First-principles data

RuSc6N4 (space group I4/mmm, no. 139) by r²SCAN => calculated bandgap 0.0 eV
InMg2SbTe2 (space group P3m1, no. 156) by HSE06 => calculated bandgap 1.4 eV